Calculated properties

Formula  Symmetry  System  Theory  Remark  Result  experiment
tetragonal Y2Pd3CuGa4  P-4m2, #115  neutral antisite Y on the Pd sublattice (4-fold site), 30-atom supercell, referenced to the pure elements  r2SCAN  -  defect formation energy 1.7 eV  -
Ti3NiGe2Si2  Pm  Ag substituting for Ni, 1 in 4  r2SCAN  -  density of states within about 0.4 eV of the Fermi level 0.521 states/eV per atom  -
(100)-oriented orthorhombic YCoGe2 surface  Cmcm, #63  8.2 Å thick layer  HSE06  -  calculated band gap 0.0 eV  -
monoclinic Hf2Zr4PtAu3Ni2Al6  Cm, #8  -  HSE06  -  density of states within about 0.4 eV of the Fermi level 0.356 states/eV per atom; energy of mixing from HfZr2Pt2NiAl3 and HfZr2Au2NiAl3 in the Amm2 structure 5.017 meV/atom  -
tetragonal Pd9AuSn2  P4/mmm, #123  neutral antisite Au on the Sn sublattice, 24 atoms per supercell  r²SCAN+D3(BJ)-ATM  -  density of states within about 0.4 eV of the Fermi level 0.776 states/eV per atom  -
VRhAs  Pnma  -  HSE12s  -  net moment 0.9 μB per atom  -
trigonal TaWSe2Te2  P3m1, #156  Cl substituting for Se (site 2 of 4), 1 out of 12  optB88-vdW  -  density of states within about 0.4 eV of the Fermi level 0.395 states/eV per atom  -
Ag2Cu5  R-3m  (11-20) surface, 4.0 Å film  EAM (force field)  -  surface energy 1.2 J/m²  -
tetragonal Nb2PtNi  P4/mmm, #123  Pd substituting for Ni, 1 out of 8  r2SCAN  -  density of states within about 0.4 eV of the Fermi level 0.691 states/eV per atom  -
orthorhombic GaSe  Cmcm, #63  -  GW (G0W0 from PBEsol)  -  calculated band gap 1.5 eV  GaSe (phase not stated): band gap = 2.13 eV (0 K)
HfPt4S4Se6  Cm  sheet, 1 layer  HSE06+D3(BJ)  -  electron affinity 4.5 eV  -
InGa3As4  Pm-3m  -  PBEsol  -  volume 20 Å³ per atom  -
(0001)-oriented hexagonal Ba3AlN3 surface  P63/m, #176  11.1 Å thick layer  PBEsol  -  electron affinity 2.2 eV  -
(100)-oriented tetragonal La4InTe3 surface  I4/mmm, #139  9.6 Å thick layer  HSE06  doubtful: it includes the strain energy of another functional's geometry  surface energy 0.5 J/m²  -
tetragonal BaSrFe4Se8  P4/m, #83  -  HSE06  not the ground state  density of states within about 0.4 eV of the Fermi level 0.320 states/eV per atom; spin polarisation near the Fermi level 66.38 %; largest spin moment on one atom 3.060 μB  -
Pb6STeSe4  Cm  -  r2SCAN  -  energy of mixing from Pb6STe5 and Pb6SSe5 in the C2/m structure 4.675 meV/atom  -
tiemannite (HgSe)  -  Li substituting for Hg, 1 out of 16  HSE06  doubtful: it includes the strain energy of another functional's geometry  substitution energy -0.8 eV  -
(001)-oriented monoclinic MgZnSi2O6 surface  C2/c, #15  5.0 Å thick layer  N12  -  electron affinity 2.8 eV  -
orthorhombic Ti3NTe  Cmcm, #63  neutral missing Ti atom (site 1 of 2), 30 atoms per supercell  r²SCAN+SOC  -  density of states within about 0.4 eV of the Fermi level 0.677 states/eV per atom  -
(001)-oriented orthorhombic FeB4 surface  Pnnm, #58  7.5 Å thick layer  r2SCAN  -  net moment 0.1 μB per atom  -
tetragonal RhPt2Zn3  P4/mmm, #123  -  HSE06  doubtful: it includes the strain energy of another functional's geometry  energy of formation -0.7 eV per atom  -
triclinic GaAl2PSb2  P1, #1  Se substituting for Sb (site 2 of 4), 1 out of 8  LDA  -  calculated widest gap near the Fermi level 0.376 eV; calculated gap between filled and empty levels 0.000 eV  -
(101)-oriented tetragonal Mg2Rh3In surface  P4/mmm, #123  11.9 Å thick layer  HSE06  -  calculated band gap 0.0 eV  -
hexagonal Ti6FeIn2  P-62m, #189  Zr substituting for Ti (13-fold site), 1 out of 18  r²SCAN+SOC  doubtful: it includes the strain energy of another functional's geometry  substitution energy 0.0 eV  -
TaSe3  P21/m  Mg substituting for Ta (site 2 of 2), 1 in 8  HSE06  -  density of states within about 0.4 eV of the Fermi level 0.159 states/eV per atom  -
(110)-oriented tetragonal V3Ag2 surface  I4/mmm, #139  8.5 Å thick layer  r2SCAN  -  surface energy 1.8 J/m²  -
PdNiCu2  R-3m  (11-20) surface, 7.8 Å film  PBEsol  -  work function 4.7 eV  -
GaAlInN3  Cc  -  MACE-MPA-0+D3(BJ) (machine-learned potential)  -  energy of formation -0.7 eV per atom  -
Co6AlGe  P4/mmm  neutral Al-on-Co antisite (site 3 of 3), 32-atom cell, from the pure elements  PET-OMat-S (machine-learned potential)  -  defect formation energy 0.3 eV  -
NbSn3S8  -  neutral missing Sn atom (site 2 of 2) in a sheet, 36 atoms per supercell  r2SCAN  -  work function 6.6 eV  -
LaHI2  -  2D sheet  r²SCAN+D3(BJ)-ATM  -  calculated widest gap near the Fermi level 3.546 eV; calculated gap between filled and empty levels 3.546 eV  -
monoclinic Ta4W3Mo4  C2/m, #12  -  PBEsol+DMFT  -  largest lasting moment of a d shell in the paramagnet 0.095 μB; largest instantaneous moment of a d shell 1.732 μB; mass enhancement of the quasiparticles 1.029  -